First-principles data

- BaPtIn (P4/nmm): r²SCAN ΔHf -0.8 eV/atom
- Th4H3(NH2)N4 (P1): HSE06 theoretical direct band gap 3.03 eV
- C11H9O10 (R-3): DD-r2SCANH difference between the lowest direct and fundamental band gaps (E_dir − Eg) in DD-r2SCANH 0.00 eV
- GaP, doped with 10^18.35 cm⁻³ Be, grown at 850 °C with anion share 0.5 and 10^−3.5 bar of hydrogen, annealed at 350 °C: HSE (33% exact exchange) with charged-cell correction acceptor ionization energy 0.0392 eV
- Li3LaP2 (P-3m1), face: (0 0 1): a learned potential, on slabs that it relaxed and DFT didn't area-weighted surface energy of the Wulff shape (MLIP-relaxed slabs, no DFT relaxation) 0.79 J m⁻², fractional contribution of the dominant facet family to the Wulff surface area, using MLFF-relaxed rather than DFT-relaxed slabs 75 %, Wulff shape flatness (MLIP-relaxed slabs, no DFT relaxation) 1.19, Wulff shape elongation (MLIP-relaxed slabs, no DFT relaxation) 1, Wulff particle sphericity Ψ (surface slabs relaxed by a machine-learning force field, not DFT) 0.86, area fraction of {001} facets in the Wulff shape (MLIP-relaxed slabs, no DFT relaxation) 21 %
- K4CO4 (C2/c): r²SCAN ΔHf -1.5 eV/atom
- Si, doped with 10^18.65 cm⁻³ B and 10^19.1 cm⁻³ Sn, grown at 800 °C: our DFT code (r2SCAN) (remark: an upper limit) common logarithm of the compensating charge per cubic centimetre 12
- LiReO2F4 (P-421m): HSE06+D3 theoretical direct band gap 5.18 eV, crystal density 5.10 g/cm^3, energy relative to competing phases -21 meV per atom
- Si: the Si(001) surface with 1 Si and 4 H added, structure 51d815: our DFT code (PBEsol) ΔE vs. initial structure 0.62 eV
- germanium containing 10^20 gallium atoms per cm³ and grown at 900 °C: VASP (PBEsol with hybrid band edges) (remark: in holes, at the solubility limit) log₁₀ of the upper limit on doping in cm⁻³ 20.67
- isolated Nb impurity in polar HfO2 at Δμ(O) = −3.5 eV: HSE06 relaxation energy for the first trapped electron 0.899 eV, vertical trap depth of the first electron 3.31 eV, binding energy Eb 0.000 eV
- Ra5Nb2O10 (C2): r²SCAN ΔHf -3.0 eV/atom